[r2SCAN meta-GGA] Zr2Cu2Ag2InAl (P-4m2): mass density = 8.053 g/cm3, mean nearest-neighbour distance = 2.789 angstrom, unit cell dimension a = 4.585 angstrom, lattice parameter c = 6.541 angstrom, ⟨d⟩ from the Cu site to its 14 NNs = 3.004 angstrom
[HSE06+D3] In2Ga2S3Se (P3m1), at 1.5 GPa: calculated VBM–CBM gap = 1.88 eV
[r2SCAN meta-GGA] CuPN2 (I-42d), -2.4% biaxial strain in the (110) plane: wavenumber of the lowest-lying optical phonon at the Brillouin zone centre (negative if imaginary) = 106.9 cm-1, direction-averaged optical dielectric constant = 6.051, n_avg (long-wavelength limit, mean over directions) = 2.460
[HSE06 hybrid DFT] Pb4SSe3 (R-3m): calculated lowest direct band-gap energy E_dir = 0.785 eV
[PBEsol+DMFT] Rh2Sn3Ge (Fmm2): maximum PM-phase persistent d-shell moment = 0.043 μ_B, largest unscreened (instantaneous) d-shell local moment = 1.163 μ_B, quasiparticle mass enhancement = 1.056
[HSE12s] MgPtPd2 (P4/mmm), +2% biaxial strain in the (001) plane, other dimensions held: wavenumber of the lowest-lying optical phonon at the Brillouin zone centre (negative if imaginary) = 109.0 cm-1
[r2SCAN meta-GGA] CoAlSi (P21/m): wavenumber of the lowest-lying optical phonon at the Brillouin zone centre (negative if imaginary) = 193.6 cm-1
[SCAN0] HfZrO4 (P-4m2), +1.5% shear strain between [001] and [110]: calculated lowest direct band-gap energy E_dir = 7.177 eV
[DFT (PBEsol)] YAlO2S (P4mm): single-crystal elastic constant C33 = 177.4 GPa, single-crystal elastic constant C44 = 48.37 GPa, Voigt-Reuss-Hill Poisson ratio ν_VRH = 0.268, aggregate compressional wave velocity VP = 7.243 km/s, speed of sound (shear waves, polycrystal) = 4.081 km/s, Debye temperature from elastic constants = 556.0 K
[PET-OMat-S (machine-learned potential)] Ca3AuAl3Ge2 (P-62m): single-crystal elastic constant C44 = 59.45 GPa, Voigt-Reuss-Hill Poisson ratio ν_VRH = 0.182, aggregate compressional wave velocity VP = 5.194 km/s, speed of sound (shear waves, polycrystal) = 3.240 km/s, Debye temperature from elastic constants = 384.7 K
[HSE06 hybrid DFT] YZnGa2 (P4/mmm): wavenumber of the lowest-lying optical phonon at the Brillouin zone centre (negative if imaginary) = 77.53 cm-1
[r2SCAN meta-GGA] La2AlInO6 (P21/c): ⟨d⟩ from the La site to its 6 NNs = 2.526 angstrom
[DFT (PBEsol)] CaSnSe2 (P4/mmm): enthalpy of formation = -1.25 eV per atom
[HSE06 hybrid DFT] Sc2InGaN4 (R3m), +0.8% uniaxial strain along [0001]: calculated lowest direct band-gap energy E_dir = 2.586 eV
[r2SCAN meta-GGA] BaAlBSnO6 (R3) (remark: doubtful): harmonic mean of the directional hole effective masses = 3.509 m0
[HSE06 hybrid DFT] Hf2CO (P4/mmm): mean atomic volume = 12.0 Å3/atom